First-principles data

[HISS+SOC] SrTeF6(0 1 0) surface [C2/m, #12], thickness t = 9.5 Å: VBM depth below vacuum = 7.60 eV
[PET-OMat-S+D3(BJ) (machine-learned potential)] Ti2PtS4Se2 [Cm, #8]: G_VRH = 27.94 GPa, polycrystalline Young's modulus (Hill) = 68.89 GPa, Γ-point frequency of the computational cell's topmost phonon branch = 406.0 cm^-1, Poisson's ratio from the Hill-averaged bulk and shear moduli = 0.233
[GGA-PBEsol] Rh3Pt5 [C2, #5], neutral Pt vacancy defect (Vac(Pt)) (next to 8 Pt and 4 Rh), supercell of 32 atoms, under rhodium-rich conditions: E_form = 1.26 eV
[PET-OMAD-S (machine-learned potential)] Nb4Mo5 [I4/mmm, #139], Zr at the Nb position (Zr(Nb)), substituted fraction x = 1/12: substitutional energy = 0.32 eV
[r²SCAN] Ba2Mg4In3Ga [C222, #21], Ag at the In position (Ag(In)) (5-fold site), substituted fraction x = 1/9: lattice parameter along the a axis = 7.090 angstrom, b-axis length = 6.914 angstrom, cell length c = 11.78 angstrom, average distance from the dopant site to its 5 nearest neighbors = 2.779 angstrom, relative change in volume per atom = -0.917 %
[HSE] potarite (PdHg) [P4/mmm]: theoretical band gap Eg = 0.00 eV
[r²SCAN+SOC] Zr4RhGe [I422, #97], Hf at the Zr position (Hf(Zr)), substituted fraction x = 1/16: density of electronic states g(E) within roughly 0.4 eV on either side of the Fermi level = 0.931 states/eV per atom
[r²SCAN] K2TiFeO6 [P4mm, #99], neutral Fe vacancy defect (Vac(Fe)), supercell size: 40 atoms: largest atomic spin magnetic moment = 2.442 μB
[r²SCAN] Cs2IBr3 [Cm, #8]: average volume per atom = 49.9 Å^3/atom
[r²SCAN] YTi2Al4(1 0 0) surface [I4/mmm, #139], thickness t = 3.4 Å: average nearest-neighbor distance = 2.635 angstrom, slab thickness between the outermost nuclei = 2.655 angstrom, shortest interatomic distance d_min = 2.386 angstrom
[HSE06+D3] Hf3TiS4Se4 [Pm, #6], 2D slab, layer number N = 1: theoretical direct band gap = 1.120 eV
[PBEsol+D3(BJ)] L11-ordered AuCu: density of electronic states g(E) within roughly 0.2 eV on either side of the Fermi level = 0.311 states/eV per atom, mean Fermi velocity ⟨vF⟩ = 11.01 10⁵ m/s
[DFT-LDA] SrMgAu2Ge2 [C2/m, #12], Cu at the Au position (Cu(Au)), substituted fraction x = 1/8 (remark: doubtful: it includes the strain energy of another functional's geometry): substitutional energy = 0.71 eV
[TM] Y2AuCuSi2 [P-6m2, #187], neutral Cu vacancy defect (Vac(Cu)), supercell size: 24 atoms: density of electronic states g(E) within roughly 0.4 eV on either side of the Fermi level = 0.452 states/eV per atom
[HSE06+D3] TiP2O6F2 [P-3m1, #164], 2D slab, 2 monolayers: EA = 4.95 eV
[r²SCAN] Ti3AsSe3(11-20) surface [P63/m, #176], thickness t = 9.8 Å: work function φ = 4.38 eV
[GGA-PBEsol] NaVO2F2 [P21, #4], Pb at the Na position (Pb(Na)), substituted fraction x = 1/4: theoretical largest eigenvalue gap in the neighborhood of the Fermi level = 1.803 eV, theoretical energy of the lowest unoccupied state relative to the highest occupied state = 0.000 eV
[DFT-LDA] In6GaBi [P4/mmm], Sn substituting for In (next to 4 Ga and 8 In), 1 in 24 (remark: doubtful: it includes the strain energy of another functional's geometry): substitutional energy = 0.43 eV
[PBEsol+DMFT] Ti4MoAl3 [I4/mmm, #139]: largest persistent d-electron local moment in the paramagnet = 0.154 μB, maximum instantaneous local moment of a d shell = 1.674 μB, quasiparticle mass enhancement 1/Z = 1.188
[r²SCAN] VMo4 [C2/m, #12]: shortest interatomic distance d_min = 2.657 angstrom
[r²SCAN+SOC] V3Ni [Pm-3n], Nb substituting for V, 1 in 24 (remark: doubtful: it includes the strain energy of another functional's geometry): substitutional energy = 0.40 eV
[HSE12s+SOC] Ta3MoSi2(1 1 0) surface [Fmm2, #42], thickness t = 8.7 Å (remark: doubtful: it includes the strain energy of another functional's geometry): surface formation energy = 2.69 J m⁻²
[GGA-PBEsol] MgCdZn3Te5, (010)-cut slab, thickness t ≈ 9 Å (ordered-cell indices), S substitution at the outermost Te sites: theoretical direct band gap = 1.464 eV
[evGW0@r²SCAN] CdB2GeO6 [R-3]: theoretical largest eigenvalue gap in the neighborhood of the Fermi level = 6.314 eV, theoretical energy of the lowest unoccupied state relative to the highest occupied state = 6.314 eV
[BEEF-vdW] Y4CoAg(1 0 0) surface [C2/c, #15], thickness t = 4.1 Å: work function φ = 2.98 eV
[r²SCAN] Na2ThAg2Se4 [C2/m], (001) surface, 6.9 Å film: VBM depth below vacuum = 3.94 eV
[r²SCAN] NaAuPbSe2 [P2/c]: mh* (harmonic average over directions) = 0.498 m_0
[r²SCAN+rVV10] CrGaSe3 [Cmc21, #36]: mh* (harmonic average over directions) = 0.571 m_0, largest atomic spin magnetic moment = 3.050 μB
[r²SCAN] NbPd(1 1 0) surface [P4/mmm, #123], thickness t = 5.9 Å: density of electronic states g(E) within roughly 0.2 eV on either side of the Fermi level = 0.846 states/eV per atom
[r²SCAN] HfFeRhIn [F-43m, #216], neutral Hf antisite on the In site (Hf(In)), supercell size: 32 atoms: density of electronic states g(E) within roughly 0.4 eV on either side of the Fermi level = 0.491 states/eV per atom
[HSE03] Zr2VC [P63/mmc, #194]: theoretical band gap Eg = 0.00 eV
[mBEEF] In2TeMoO8(0 1 0) surface [Cmmm, #65], thickness t = 10.4 Å (remark: doubtful): work function φ = 5.72 eV